{"formula": "TiHf3C4", "sg": "Pmmm, #47", "case": "Ti_Hf^{×} (site 2 of 2), 32-atom cell, chemical potentials of the pure elements", "xc": "LAK", "remark": "doubtful: it includes the strain energy of another functional's geometry", "defect formation energy [eV]": 0.34}
{"formula": "AlKRbF5", "sg": "Pmmm, #47", "case": "V_Al^{×}, 32-atom cell, chemical potentials of the pure elements", "xc": "r2SCAN", "defect formation energy [eV]": 18.00}
{"formula": "Cd3Mg3S5Se", "sg": "Pm, #6", "case": "V_Cd^{×} (next to 3 S and 1 Se), 24-atom cell, chemical potentials of the pure elements", "xc": "PBEsol+D3(BJ)", "remark": "doubtful: it includes the strain energy of another functional's geometry", "defect formation energy [eV]": 4.16}
{"formula": "Ga4Co2Mn", "sg": "P4/mmm, #123", "case": "V_Mn^{×}, 28-atom cell, chemical potentials of the pure elements", "xc": "r2SCAN", "remark": "doubtful", "defect formation energy [eV]": 0.74}
{"formula": "Ir3Ru3V2", "sg": "Pm, #6", "case": "v_Ir^{×} (site 1 of 3), 32-atom cell, chemical potentials of the pure elements", "xc": "HSE06", "remark": "doubtful: it includes the strain energy of another functional's geometry", "defect formation energy [eV]": 3.37}
{"formula": "RhMgSi2", "sg": "Cmcm, #63", "case": "Rh_Si^{×}, 32-atom cell, chemical potentials of the pure elements", "xc": "r2SCAN", "defect formation energy [eV]": 0.05}
{"formula": "Ru9MoNb2", "sg": "P4/mmm, #123", "case": "Ru_Nb^{×}, 48-atom cell, chemical potentials of the pure elements", "xc": "r2SCAN", "defect formation energy [eV]": 1.16}
{"formula": "AlGa6InN8", "sg": "P-4m2, #115", "case": "Al_Ga^{×} (site 1 of 2), 32-atom cell, chemical potentials of the pure elements", "xc": "PET-OMat-S (machine-learned potential)", "defect formation energy [eV]": -1.83}